DFT results

Calculations on the aqueous cleavage of the Si-Si bond of SiHF-Si on an edge of a ten-atom silicon cage capped with H, as on a (100) face (a cluster model of silicon), by HF₂⁻ with NH₄⁺ (1 M pre-complexed etchant, +3 explicit H2O, associative route) with B3LYP-D4/C-PCM (remark: this method missed its lab check) yield a ΔG at 25 °C from the lower to the upper of the two points defining the ωB97M-V barrier of 84.9 kJ mol⁻¹.
With B3LYP-D4/C-PCM, we obtain for the aqueous cleavage of the Ti-O bond of Ti(OH)3-OTi(OH)3 (a cluster model of TiO2) by water (no further explicit waters, etchant at 1 mol/L, hydrolysis) (remark: this method missed its lab check; the metal has fewer neighbors than in many solids, so may react far more easily than its film; the metal may hold too few waters; ωB97M-V's barriers on metals are below measured ones; forms with a further bridge, which can be much lower, were left out) a ΔG at 25 °C from the lower to the upper of the two points defining the ωB97M-V barrier of 49.2 kJ mol⁻¹.
Calculations on H₃O⁺-assisted hydrolytic cleavage of the Ge–O linkage of Ge(OH)₃-OSiH₃ (a molecular model of SiGe oxide) in water (plus 2 explicit H2O, etchant conc. 1 M, proceeding associatively) with B3LYP-D4/C-PCM (remark: this method missed its lab check; probably too high, as the hydronium must stay beside the bond) yield a ΔG at 25 °C from the lower to the upper of the two points defining the ωB97M-V barrier of 55.9 kJ mol⁻¹.
Calculations on the aqueous cleavage of the Si-Si bond of SiF3-SiH2OH (a cluster model of silicon) by water (3 further explicit waters, in pure water, associative path) with B3LYP-D4/C-PCM (remark: this method missed its lab check) yield a ΔG at 25 °C from the lower to the upper of the two points defining the ωB97M-V barrier of 91.3 kJ mol⁻¹.
With B3LYP-D4/C-PCM, we obtain for the aqueous-phase scission of the Si-O linkage by HF in the Si(CH₃)(OH)₂-OSiH₃ cluster representing a low-κ SiCOH dielectric (no additional explicit H2O molecules, 1 mol/L etchant, associative route) (remark: this method missed its lab check) a ΔG at 25 °C from the lower to the upper of the two points defining the ωB97M-V barrier of 102.3 kJ mol⁻¹.
With B3LYP-D4/C-PCM, we obtain for the aqueous cleavage of the Si-O bond of Si(C2H5)(CH3)2-OSiH3 (a cluster model of a silylated oxide or low-k film) by HF with H3O⁺ (3 further explicit waters, etchant at 1 mol/L, its parts already together, direct path with no adduct) (remark: this method missed its lab check) a ΔG at 25 °C from the lower to the upper of the two points defining the ωB97M-V barrier of 92.6 kJ mol⁻¹.
Calculations on HF₂⁻ + NH₄⁺ cleavage of the B-O bond, borosilicate glass cluster model B(OH)F-OSi(OH)₃, in water (1 M pre-complexed etchant, +3 explicit H2O, associative route) with B3LYP-D4/C-PCM (remark: this method missed its lab check; rough, as its top isn't a saddle) yield a ΔG at 25 °C from the lower to the upper of the two points defining the ωB97M-V barrier of 50.0 kJ mol⁻¹.
Calculations on aqueous Ti-O scission with HF₂⁻ as the etching species (Ti(OH)F₂-OTi(OH)₃ cluster for TiO₂) (plus 3 explicit H2O, etchant conc. 1 M, route beginning with attachment of the incoming group to the metal) with B3LYP-D4/C-PCM (remark: this method missed its lab check; the metal has fewer neighbors than in many solids, so may react far more easily than its film; the metal may hold too few waters; ωB97M-V's barriers on metals are below measured ones; forms with a further bridge, which can be much lower, were left out) yield a ΔG at 25 °C from the lower to the upper of the two points defining the ωB97M-V barrier of 48.1 kJ mol⁻¹.
With B3LYP-D4/C-PCM, we obtain for the aqueous-phase reaction of OH⁻ with GeH₂(GeH₃)-GeH₃ (Ge cluster model) that breaks the Ge-Ge bond (direct path (no adduct), 1 extra explicit water, 1 M etchant) (remark: this method missed its lab check; with so few waters the barrier may be far off; ωB97M-V's barriers for Ge and SiGe are far above those from measured etch rates) a ΔG at 25 °C from the lower to the upper of the two points defining the ωB97M-V barrier of 92.9 kJ mol⁻¹.
With B3LYP-D4/C-PCM, we obtain for F⁻-mediated splitting of SiH₂(GeH₃)-GeH₃ (SiGe model cluster) at its Si–Ge bond under aqueous conditions (plus 6 explicit H2O, etchant conc. 1 M, proceeding associatively) (remark: this method missed its lab check; ωB97M-V's barriers for Ge and SiGe are far above those from measured etch rates) a ΔG at 25 °C from the lower to the upper of the two points defining the ωB97M-V barrier of 93.7 kJ mol⁻¹.
With B3LYP-D4/C-PCM, we obtain for ClO⁻-mediated Ge–Ge bond oxidation of the Ge model cluster GeH(GeH₃)₂–GeH₃ in water (one-step oxidation, [etchant] = 1 M, 3 extra explicit H2O) (remark: this method missed its lab check; only the oxidant's O transfer was searched, and its Cl transfer may be much faster; ωB97M-V's barriers for Ge and SiGe are far above those from measured etch rates) a ΔG at 25 °C from the lower to the upper of the two points defining the ωB97M-V barrier of 109.4 kJ mol⁻¹.
Calculations on the aqueous oxidation of the Si-Ge bond of Si(OH)3-Ge(GeH3)3 (a cluster model of SiGe) by H2O2 (3 further explicit waters, etchant at 1 mol/L, multistep oxidation) with B3LYP-D4/C-PCM (remark: this method missed its lab check; ωB97M-V's barriers for Ge and SiGe are far above those from measured etch rates) yield a ΔG at 25 °C from the lower to the upper of the two points defining the ωB97M-V barrier of 81.2 kJ mol⁻¹.
With B3LYP-D4/C-PCM, we obtain for the oxidation of the Si–Ge bond in SiH₂(OH)-GeH₃ (a cluster model of SiGe) by aqueous H₂O₂ in the presence of HF (3 extra explicit H2O, preassociated etchant at 1 mol/L, multistep oxidation) (remark: this method missed its lab check; ωB97M-V's barriers for Ge and SiGe are far above those from measured etch rates) a ΔG at 25 °C from the lower to the upper of the two points defining the ωB97M-V barrier of 76.8 kJ mol⁻¹.
With B3LYP-D4/C-PCM, we obtain for the aqueous cleavage of the Si-N bond of SiF3-NHSi(NH2)3 (a cluster model of silicon nitride) by acid hydrolysis with H3O⁺ (3 further explicit waters, etchant at 1 mol/L, associative path) (remark: this method missed its lab check; ωB97M-V's Si-N barriers are far below those from measured etch rates) a ΔG at 25 °C from the lower to the upper of the two points defining the ωB97M-V barrier of 30.3 kJ mol⁻¹.
Calculations on the reaction Si(SiH₃)F₂-SiH₃ + H2O (Si-Si cleavage, aqueous, Si cluster model) (neat H₂O, associative path, 4 added explicit H₂O) with B3LYP-D4/C-PCM (remark: this method missed its lab check) yield a ΔG at 25 °C from the lower to the upper of the two points defining the ωB97M-V barrier of 91.7 kJ mol⁻¹.
Calculations on aqueous Si-N scission with H₂F₃⁻ as the etching species (Si(CH₃)(OH)₂-NHSiH₃ cluster for SiCN) (plus 3 explicit H2O, etchant conc. 1 M, proceeding associatively) with B3LYP-D4/C-PCM (remark: this method missed its lab check; ωB97M-V's Si-N barriers are far below those from measured etch rates) yield a ΔG at 25 °C from the lower to the upper of the two points defining the ωB97M-V barrier of 63.2 kJ mol⁻¹.